Computed values

formula & symmetry & case & method & remark & largest spin moment on one atom [μB] \\
\hline
MgFeF4 & C2/c & (001) surface, 5.3 Å film & BEEF-vdW & - & 3.703 \\
CaFeSn3 & I4mm & (100) surface, 7.1 Å film & DFT-r2SCAN & doubtful: the cells may differ in a second way, such as a distortion that only some of them made, so their differences needn't come from the stated change & 2.698 \\